Computed values

[TM] RuAl₂ in I4/mmm, no. 139, Pb_Ru, substituted fraction x = 1/16 (remark: doubtful: it includes the strain energy of another functional's geometry): energy of substitution = 5.43 eV
[WC] sanmartinite (zinc tungstate), S_O (2-fold site), substituted fraction x = 1/16 (remark: doubtful: it includes the strain energy of another functional's geometry): energy of substitution = 4.00 eV
[PET-OMAD-S (machine-learned potential)] Pt₇In in Fm-3m, no. 225, Sn_In, substituted fraction x = 1/4: energy of substitution = -0.11 eV
[PBEsol+D3] MgCdZn₂S₄ in I-42m, no. 121, Hg_Zn, substituted fraction x = 1/8 (remark: doubtful: it includes the strain energy of another functional's geometry): energy of substitution = 1.06 eV